Simulation summary

1. freestanding ZrO2 membrane with (101) faces and 6 cation layers, derived from the tetragonal P42/nmc polymorph, indexed with a = 3.6 Å, b = 3.6 Å, c = 5.2 Å, no adsorbates, Y-doped in the second cation layer, 2 Y on Zr sites and 1 O vacancy per 45 Å² cell: r²SCAN+rVV10 (remark: this method missed its lab check; the doped film is only metastable with the dopants in the middle) segregation energy from the film's middle (negative if favorable) -0.441 eV per Y
2. freestanding HfO2 membrane with (101) faces and 6 cation layers, derived from the tetragonal P42/nmc polymorph, indexed on a 3.6 × 3.6 × 5.2 Å cell, bare, doped with 1 Y for Hf and 1 interstitial H per 45 Å² cell, dopants in the outermost cation layer: r²SCAN on r²SCAN+rVV10 geometries (remark: the same calculation in r2SCAN+rVV10 missed its lab check; the doped film is only metastable; the doped film is only metastable with the dopants in the middle) segregation energy from the film's middle (negative if favorable) -2.300 eV per Y
3. a free-standing (01-12) film of 8 cation layers cut from α (corundum, R-3c) Al2O3, indexed on a 4.8 × 4.8 × 13.0 Å cell, 2×2 cell, bare, doped with 1 Y for Al per 97 Å² cell, dopants in the second cation layer: r²SCAN on r²SCAN+rVV10 geometries (remark: the same calculation in r2SCAN+rVV10 missed its lab check) segregation energy from the film's middle (negative if favorable) -0.720 eV per Y
4. a free-standing (101) film of 6 cation layers cut from tetragonal (P42/nmc) Hf0.5Zr0.5O2, indexed on a 3.6 × 3.6 × 5.2 Å cell, Hf and Zr in alternate planes, bare, doped with 2 Y for Hf and 1 O vacancy per 45 Å² cell, dopants in the outermost cation layer: r²SCAN on r²SCAN+rVV10 geometries (remark: the same calculation in r2SCAN+rVV10 missed its lab check; the doped film is only metastable; the doped film is only metastable with the dopants in the middle) segregation energy from the film's middle (negative if favorable) -0.642 eV per Y